Simulation summary

Formula, Symmetry, Theory, Remark, Result
monoclinic YSb₃S₆, "P2₁/m, No. 11", r2SCAN, -, G 17 GPa; modulus of elasticity in tension 42 GPa
orthorhombic YMnAl(211) surface, "Imma, No. 74", r2SCAN, -, electron work function 3.68 eV
cubic CaMgNi₄, "F4̄3m, No. 216", r2SCAN, -, G 56 GPa; modulus of elasticity in tension 145 GPa
InV2O6, Cm, HSE06, the magnetic order is undecided, magnetic moment 0.11 μB per atom